When Ca1 S2 Sr1 in No. 166 is calculated with DFT (LDA), the directional harmonic mean hole mass ⟨1/m_h*⟩⁻¹ is 0.464 m0. We ran DFT-r2SCAN on Ca1 Fe1 O1 Se1 in No. 4 (remark: doubtful) and found that its directional harmonic mean hole mass ⟨1/m_h*⟩⁻¹ is 5.947 m0. We ran DFT-r2SCAN on Ca1 Cd1 F2 H2 O2 in No. 6 (remark: doubtful) and found that its directional harmonic mean hole mass ⟨1/m_h*⟩⁻¹ is 2.443 m0. We ran DFT-r2SCAN on Hg1 Mg3 O4 in No. 156 (remark: doubtful) and found that its directional harmonic mean hole mass ⟨1/m_h*⟩⁻¹ is 1.072 m0. When Ba1 Li2 Na2 P2 in No. 166 is calculated with DFT-r2SCAN (remark: doubtful), the directional harmonic mean hole mass ⟨1/m_h*⟩⁻¹ is 0.550 m0. When Ga1 Li1 S1 Te1 in No. 24 is calculated with r2SCAN+D3(BJ)-ATM, the directional harmonic mean hole mass ⟨1/m_h*⟩⁻¹ is 0.448 m0. When Cd3Mg2S4Te in R3m is calculated with TM, the directional harmonic mean hole mass ⟨1/m_h*⟩⁻¹ is 0.483 m0. We ran r2SCAN+D4 on Ba1 Br1 Cl1 H1 in No. 6 (remark: doubtful) and found that its directional harmonic mean hole mass ⟨1/m_h*⟩⁻¹ is 1.118 m0. We ran rev-vdW-DF2 on Al1 In3 N5 Sc1 in No. 160 and found that its directional harmonic mean hole mass ⟨1/m_h*⟩⁻¹ is 0.495 m0. When Ag2 B1 In1 Se4 in No. 82 is calculated with WC, the directional harmonic mean hole mass ⟨1/m_h*⟩⁻¹ is 0.653 m0. When Cu2 Ge1 Mg1 Te4 in No. 121 is calculated with MS2, the directional harmonic mean hole mass ⟨1/m_h*⟩⁻¹ is 0.152 m0. When Al2 As7 Ga2 In3 in No. 119 is calculated with vdW-DF-cx (remark: doubtful: the gap is so narrow that the bands may be inverted), the directional harmonic mean hole mass ⟨1/m_h*⟩⁻¹ is 0.061 m0. When I1 Li1 Mg1 Te1 in No. 160 is calculated with DFT (LDA), the directional harmonic mean hole mass ⟨1/m_h*⟩⁻¹ is 0.477 m0, the G_H is 7.81 GPa, the VRH-averaged elastic modulus E is 21.41 GPa, the single-crystal elastic constant C11 is 43.81 GPa and the single-crystal elastic constant C12 is 24.47 GPa. When O1 P1 Sc1 Zn1 in No. 129 is calculated with AM05, the directional harmonic mean hole mass ⟨1/m_h*⟩⁻¹ is 0.405 m0. When Mg2 O8 P2 Sr1 in No. 147 is calculated with DFT-PBEsol (remark: doubtful), the directional harmonic mean hole mass ⟨1/m_h*⟩⁻¹ is 4.523 m0. When I6 Mg2 V1 in No. 162 is calculated with rev-vdW-DF2 (remark: doubtful), the directional harmonic mean hole mass ⟨1/m_h*⟩⁻¹ is 2.095 m0. When Ag2TlBiCl6 in R3 is calculated with DFT-PBEsol (remark: doubtful), the directional harmonic mean hole mass ⟨1/m_h*⟩⁻¹ is 1.156 m0. We ran DFT-PBEsol on Cs1 Li1 Se1 in No. 187 (remark: doubtful) and found that its directional harmonic mean hole mass ⟨1/m_h*⟩⁻¹ is 1.137 m0. We ran DFT-r2SCAN on Ga1 In4 Sb3 Te3 in No. 25 (remark: doubtful: the gap is so narrow that the bands may be inverted) and found that its directional harmonic mean hole mass ⟨1/m_h*⟩⁻¹ is 0.266 m0. We ran r2SCAN+D4 on Ba1 O4 S1 in No. 63 (remark: doubtful) and found that its directional harmonic mean hole mass ⟨1/m_h*⟩⁻¹ is 6.583 m0. When Br4 I2 Ir1 Li1 Rb2 in No. 12 is calculated with DFT-PBEsol (remark: doubtful), the directional harmonic mean hole mass ⟨1/m_h*⟩⁻¹ is 2.180 m0. When Au1 Ga1 Te2 in No. 1 is calculated with HISS (remark: doubtful: it relaxed to a cell whose proportions differ from the given one's by over 8%), the directional harmonic mean hole mass ⟨1/m_h*⟩⁻¹ is 0.619 m0. When Al4 C1 O3 S1 in No. 36 is calculated with DFT-PBEsol (remark: doubtful), the directional harmonic mean hole mass ⟨1/m_h*⟩⁻¹ is 2.618 m0. When Na4BaSb2 in R-3m is calculated with DFT-PBEsol, the directional harmonic mean hole mass ⟨1/m_h*⟩⁻¹ is 0.481 m0, the G_H is 15.55 GPa, the VRH-averaged elastic modulus E is 38.42 GPa, the single-crystal elastic constant C11 is 53.23 GPa and the single-crystal elastic constant C12 is 14.92 GPa.